Calculated properties

[r²SCAN molecular dynamics] H-modified Mo(110) (10.7 H nm⁻² added to the bare surface), recoil ejection of Mo from the surface, 0 K, 0.84 nm² cell, one trajectory: Mo kicked outward along the normal with 8.651 eV, 10 Mo-Mo and 3 Mo-H bonds to the surface, 1.06 Å below the topmost atom: normal translational energy En of Mo at time 134.95 fs = 0.93 eV, normal translational energy En of Mo at time 176.72 fs = 0.56 eV, normal translational energy En of Mo at time 229.45 fs = 0.39 eV